Task: estimate the r2SCAN result for PdPtS4 (Pca21) (on the lattice of PdPtSe4) (remark: doubtful: a control may not isolate what it is meant to, or may not be quite as described).
Answer: mean density of states in a window of roughly ±0.4 eV centred on E_F 0.561 states/eV per atom

Task: estimate the PBEsol result for GdYAs2 (R-3m).
Answer: formation enthalpy -1.57 eV/atom

Task: estimate the PBEsol result for TiSeO₅ (C2/c).
Answer: computed VBM–CBM gap 2.15 eV

Q: What does PBEsol give for Li₃NbS₂Se₂ (Cmm2) (biaxially strained by +1.6% in the (100) plane)?
A: The effective mass of electrons is 1.74 mₑ.